HSE06 on r²SCAN geometries run on amorphous indium gallium oxide with an atomic In:Ga ratio of 1:2, Ga atom (bonded to 5 O; 3.26 Å from the defect) at an O vacancy holding one H (charge +1; as H on metal; the missing O was bonded to 1 In and 2 Ga; nearest metals Ga at 1.8 Å, Ga at 1.9 Å, In at 2.1 Å, Ga at 3.0 Å and Ga at 3.3 Å) (remark: such values missed their lab check; a learned potential made the glass) finished: ⁷¹Ga C_Q = 11.8 MHz
HSE06 on r²SCAN geometries run on amorphous Ga2O3, Ga atom (bonded to 4 O; 3.90 Å from the defect) at an O vacancy holding one H (charge +1; as H on metal; the missing O was bonded to 3 Ga; nearest metals Ga at 2.0 Å, Ga at 2.0 Å, Ga at 2.2 Å, Ga at 3.1 Å and Ga at 3.3 Å) (remark: such values missed their lab check; a learned potential made the glass) finished: ⁷¹Ga C_Q = -20.6 MHz
r²SCAN run on amorphous indium gallium zinc oxide with an atomic ratio of In:Ga:Zn = 1:4:1, Ga atom (bonded to 5 O; 3.28 Å from the defect) at an O vacancy holding one H (charge -1; as H on metal; the missing O was bonded to 1 In and 3 Ga; nearest metals Ga at 1.8 Å, Ga at 2.0 Å, In at 2.5 Å, Ga at 2.5 Å and Ga at 3.1 Å) (remark: such values missed their lab check; a learned potential made the glass; metals trap two of the electrons, and in HSE06 such forms are almost never as stable as charge +1) finished: ⁷¹Ga C_Q = 12.4 MHz, EFG asymmetry parameter η = 0.50
HSE06 on r²SCAN geometries run on amorphous InGaZnO4, Ga atom (with a share of the trapped electrons; neighbours O at 1.84, 1.91 and 1.91 Å; nearest metal In at 2.64 Å; 1.71 Å from the defect) at an O vacancy with one H 2.2 Å away (charge -1; as H on metal; the missing O was bonded to 1 In, 1 Ga and 1 Zn; the metals nearest to the vacant site are In at 1.6 Å, Ga at 1.7 Å, Zn at 2.5 Å, Zn at 2.7 Å and Ga at 3.7 Å) (remark: such values missed their lab check; a learned potential made the glass; metals trap two of the electrons, and in HSE06 such forms are almost never as stable as charge +1) finished: ⁷¹Ga C_Q = -13.2 MHz, EFG asymmetry parameter η = 0.68
r²SCAN run on amorphous gallium zinc oxide with an atomic Ga:Zn ratio of 5:1, Ga atom (bonded to 5 O at 1.86 to 2.00 Å), defect-free, quenched sample 3 (remark: such values missed their lab check; a learned potential made the glass) finished: ⁷¹Ga C_Q = 21.3 MHz, EFG asymmetry parameter η = 0.81
r²SCAN run on amorphous indium gallium zinc oxide with an atomic ratio of In:Ga:Zn = 2:1:2, Ga atom (with a share of the trapped electrons; neighbours O at 1.86, 1.86 and 1.88 Å; nearest metal Ga at 2.39 Å; 2.31 Å from the defect) at interstitial H (charge -1; as a hydroxyl; nearest metals Ga at 2.3 Å, Ga at 2.5 Å, Ga at 2.6 Å, Zn at 2.6 Å and In at 2.6 Å) (remark: such values missed their lab check; a learned potential made the glass; metals trap two of the electrons, and in HSE06 such forms are almost never as stable as charge +1; includes a lasting rearrangement of the glass) finished: ⁷¹Ga C_Q = -19.7 MHz, EFG asymmetry parameter η = 0.12
r²SCAN run on amorphous indium gallium oxide with an atomic In:Ga ratio of 1:1, Ga atom (bonded to 4 O at 1.79 to 1.88 Å), defect-free, quenched sample 8 (remark: such values missed their lab check; a learned potential made the glass) finished: ⁷¹Ga C_Q = -18.9 MHz, EFG asymmetry parameter η = 0.89
HSE06 on r²SCAN geometries run on amorphous indium gallium oxide with an atomic In:Ga ratio of 3:1, Ga atom (bonded to 4 O at 1.81 to 1.91 Å), defect-free, quenched sample 6 (remark: such values missed their lab check; a learned potential made the glass) finished: ⁷¹Ga C_Q = -25.8 MHz